Calculated properties

## TaSi2 in P6222, free-standing 0.47 nm diameter [0001] nanowire, 8 atoms per repeat, as Ta3Si5, 300 K, current along the wire
r2SCAN meta-GGA results
remark: not checked against measurements; very sensitive to the Fermi level; another spin state competes
ballistic electrical conductance for a chemical potential shift of -0.2 eV: 2.52 G₀
ballistic electrical conductance for a chemical potential shift of -0.1 eV: 2.85 G₀
ballistic electrical conductance for a chemical potential shift of +0.1 eV: 1.05 G₀
ballistic electrical conductance for a chemical potential shift of +0.2 eV: 0.998 G₀